DFT results

Formula	Space group	System	Functional	Change in relaxation volume upon pair formation [Å^3]	Greatest distance moved by a host atom [Å]	Co Bader charge [e]	Shortest Co-Al interatomic distance [Å]	Distance of the cobalt atom from its nominal lattice position [Å]	O Bader charge [e]
aluminum (Al)	Fm3̄m	substitutional-interstitial Co-O pair (Co on the Al site), 108-site supercell, 3.37 Å apart, sharing 2 host neighbours, O beside 4 Al	DFT (r2SCAN)	0.8	0.18	-1.29	2.71	0.04	-1.86